DFT results

Crystal  Space group  Case  Method  Result  experiment
Ta3Ga  Pm-3n  -  DFT-r2SCAN  net magnetic moment 0.00 μB/atom  -
Mn₂TiO₆  No. 136  -  r²SCAN+U  bulk modulus 241 GPa  -
calcite (CaCO₃)  -  temperature: 300  Boltzmann equation in r²SCAN  mean lattice thermal conductivity in r2SCAN at 300 K 2.79 W/(m K); lattice thermal conductivity in its worst direction at 300 K by the Boltzmann equation in r2SCAN 2.72 W/(m K); ratio of the best direction's lattice thermal conductivity to the worst's at 300 K by the Boltzmann equation in r2SCAN 1.08; mean width of the phonons, as a share of their frequency, at 300 K by the Boltzmann equation in r2SCAN 5.90 %; share of the lattice thermal conductivity that is tunnelling between modes at 300 K by the Boltzmann equation in r2SCAN 19.00 %  thermal conductivity 3.59 W/(m K) (calcite, 293 K)
Nd₂PdPtO₅  No. 6  temperature: 300  DFT-HSE06  lattice thermal conductivity along c at 300 K by the Boltzmann equation in HSE06 6.33 W/(m K)  -
NaBi₃S₅  No. 15  -  DFT-r2SCAN  electronic permittivity by r2SCAN 9.84  -
(001) Ca₃YO₄ surface  No. 12  -  DFT-r2SCAN  surface energy 0.63 J/m2  -
ZnIn₂Ga₂O₇  No. 186  -  DFT-PBEsol  density 6.51 g/cm³; energy above competing phases 31 meV/atom  -
ThSbI  No. 59  -  optB86b-vdW  volume 40.4 Å³/atom  -